Computed values

AlBeScC2 (P3m1)
functional: r2SCAN
density: 3.37 g/cm³
cohesive energy: 5.87 eV/atom

BiIn2CdAu2 (R3m)
functional: r2SCAN
density: 10.50 g/cm³
energy above competing phases: 44 meV/atom
cohesive energy: 2.68 eV/atom
states at Fermi level: 0.417 per eV per atom